DFT results

CaBaSi [P-62m]
functional: r2SCAN
crystallographic density Dx: 3.43 g/cm³
cohesive energy per atom: 3.41 eV atom⁻¹
Fermi-level density of states: 0.014 per eV per atom

Ti2AsF [P4bm]
functional: r2SCAN+rVV10
crystallographic density Dx: 4.94 g/cm³
E_hull (compound itself excluded from the hull): 159 meV per atom
cohesive energy per atom: 5.19 eV atom⁻¹
Fermi-level density of states: 0.46 per eV per atom

MnCoBi2O6 [R3]
functional: r2SCANh
crystallographic density Dx: 8.77 g/cm³

Fe5OsAl2 [P-4m2]
functional: r2SCAN
crystallographic density Dx: 8.73 g/cm³
E_hull (compound itself excluded from the hull): 68 meV per atom
cohesive energy per atom: 5.00 eV atom⁻¹
Fermi-level density of states: 0.49 per eV per atom

VCa2O4F [C2/c]
functional: r2SCAN
crystallographic density Dx: 3.08 g/cm³
cohesive energy per atom: 5.96 eV atom⁻¹

Li5AgHg3Sb4 [P-42m]
functional: r2SCAN+rVV10
crystallographic density Dx: 7.12 g/cm³
cohesive energy per atom: 2.26 eV atom⁻¹
Fermi-level density of states: 0.058 per eV per atom

NbGaCoS4 [P2/m]
functional: r2SCAN+rVV10
crystallographic density Dx: 4.84 g/cm³
E_hull (compound itself excluded from the hull): 63 meV per atom
cohesive energy per atom: 4.77 eV atom⁻¹
Fermi-level density of states: 0.10 per eV per atom

ZnCa5O6 [C2/m]
functional: r2SCAN
crystallographic density Dx: 3.83 g/cm³
E_hull (compound itself excluded from the hull): 58 meV per atom
cohesive energy per atom: 5.31 eV atom⁻¹